At the PBE level, Mo<sub>3</sub>Ti<sub>3</sub>Ge<sub>5</sub> [Cm] shows a density of states within about 0.4 eV of the Fermi level of 0.816 states/eV per atom.

At the PBEsol level, a two-dimensional structure of PtTe<sub>2</sub> shows an electron affinity of 4.06 eV.

According to LDA, Al<sub>3</sub>AuCo [P3m1] (+2% uniaxial strain along [0001], other dimensions held) has a density of states within about 0.2 eV of the Fermi level of 0.228 states/eV per atom, an energy relative to the unstrained cell of 4.940 meV/atom and a uniaxial stress, positive in tension of 5.295 GPa.

According to LDA, TiVCo2 [Pmm2] has a density of states within about 0.2 eV of the Fermi level of 1.259 states/eV per atom and a mean Fermi velocity of 2.354 10⁵ m/s.

According to PET-OMat-S (machine-learned potential), B2 AlRu (at 4 GPa) (remark: without LO-TO splitting) has a highest zone-center phonon of 318 cm-1.

According to PET-OMat-S (machine-learned potential), ordered GaP<sub>0.625</sub>As<sub>0.375</sub> [Pm] (+1.5% biaxial strain in the (100) plane, other dimensions held) has an energy relative to the unstrained cell of 5.127 meV/atom and a mean in-plane stress, positive in tension of 2.405 GPa.

At the PBEsol level, Zn<sub>2</sub>CdMg<sub>3</sub>O<sub>6</sub> [P3m1] (at 7.5 GPa) shows a hole mass (harmonic mean over directions) of 1.129 m_e.

According to PBEsol, WMoTe4 [P-3m1] (+1.6% biaxial strain in the (0001) plane, other dimensions held) (remark: doubtful) has an electron effective mass of 0.77 m_e.